HSE06 predicts that Nb1 Ru2 Sc1 Te2 (P-4m2) has a calculated minimum direct band gap of 1.92 eV. HSE06 predicts that Cl1 K1 O6 P4 (P6/mmm) has a calculated minimum direct band gap of 4.72 eV. HSE06 predicts that NaAgTe (P63mc) has a calculated minimum direct band gap of 1.18 eV. HSE06 gives BaAlSiH (P3m1) a calculated minimum direct band gap of 1.64 eV. r2SCAN+U predicts that F6 Fe1 Li2 Rb1 (R-3) has a calculated minimum direct band gap of 4.16 eV. HSE06 gives Se1 Sn1 (Ama2) a calculated minimum direct band gap of 1.37 eV. As measured, Se1 Sn1 (orthorhombic, Pnma) has a smallest direct gap of 1.2 eV (300 K). HSE06 predicts that B1 Cl2 K5 P2 (Cmmm) has a calculated minimum direct band gap of 2.47 eV. HSE06 predicts that Ag1 K2 Sb1 (P6<sub>3</sub>/mmc) has a calculated minimum direct band gap of 0.46 eV.